Calculated properties

NiAu2In3 (P3m1, #156) was studied in SevenNet-l3i5 (machine-learned potential), where its formation energy equals 0.03 eV/atom.
Au2SnP2 (P-3m1, #164) was studied in DFT-HSE06 (remark: doubtful: it includes the strain energy of another functional's geometry), where its formation energy equals 0.21 eV/atom.
NiAg2Cu4 (R3m) was studied in OFR2 (remark: doubtful: it includes the strain energy of another functional's geometry), where its formation energy equals 0.13 eV/atom.
Within DFT-r2SCAN, NbRh5 (Cmmm, #65) is found to have a formation energy of -0.38 eV/atom.
Within DFT-r2SCAN, Ti6IrPt (Pm-3, #200) is found to have a formation energy of -0.66 eV/atom.
SmMn2Ge2 (I4/mmm, #139) was studied in DFT-PBEsol, where its formation energy equals -0.42 eV/atom.
K2CdZnF6 (Fm-3m, #225) was studied in optB88-vdW, where its formation energy equals -2.76 eV/atom.
In5AlAs6 (Pm) was studied in vdW-DF (remark: doubtful: it includes the strain energy of another functional's geometry), where its formation energy equals -0.26 eV/atom.